Crystal  Space group  Theory  Result
(0001)-oriented BaSn3 surface  No. 194  r²SCAN  surface energy 0.35 J/m²
PdIn2  Fm-3m  r²SCAN  energy of formation -0.48 eV per atom